* KCd2Zn2As3 (R-3m), (11-20) surface, 8.4 Å film: DFT (r2SCAN) theoretical energy gap 0.96 eV
* monoclinic AuInSSe (Cm, monoclinic): hybrid DFT (HSE06) theoretical energy gap 0.00 eV
* (100) tetragonal Rb₂CuAuCl₆ surface (I4/mmm, tetragonal), 14.0-Å-thick slab: hybrid DFT (HSE06) theoretical energy gap 1.58 eV
* orthorhombic TaPt₂ (Cmcm, orthorhombic): DFT (r2SCAN) theoretical energy gap 0.00 eV
* Ni₂Al₅, (001)-oriented film, thickness ~10 Å, In replacing the outermost Al atoms: DFT-PBEsol theoretical energy gap 0.00 eV
* orthorhombic Ba₂PN₃ (Cmcm, orthorhombic): vdW-DF-cx theoretical energy gap 1.54 eV
* Mg₃Y₃Zn₂Al, (10-10)-oriented film, thickness: approx. 13 Å, indexing: ordered cell, substitution: Gd for outermost Y: hybrid DFT (HSE06) theoretical energy gap 0.00 eV
* orthorhombic Ca₂CdSb₂ (Cmc2₁, orthorhombic): PBEsol+D3(BJ) theoretical energy gap 0.37 eV